Simulation summary

1. BaAg2SiSe2Te2 (C2): HSE06 hybrid DFT heat of formation -0.8 eV per atom
2. Sr$_2$CN$_2$ClBr (Cm, no. 8): HSE06 hybrid DFT calculated maximum gap around the Fermi energy 5.330 eV, calculated HOMO-LUMO gap 5.330 eV